Calculated properties

A (10-10) slab of Zr2MoB6 (P6/mmm) (d_slab = 4.6 Å) was studied in r²SCAN, where its density of states N(E) averaged over approximately EF ± 0.2 eV equals 0.438 states/eV per atom.

The (11-20) surface of LiLuTe2 (P-3m1) (8.4 Å film) was studied in r²SCAN, where its γ_surf equals 0.57 J/m^2.

A neutral Pd vacancy in IrPdSi (F-43m) (48-atom cell, from the pure elements) was studied in r²SCAN, where its defect formation energy equals 2.07 eV.

Within vdW-DF2, the (001) surface of Sc6Ru5Ag (Immm) (20.2 Å film) is found to have a density of states N(E) averaged over approximately EF ± 0.2 eV of 0.612 states/eV per atom.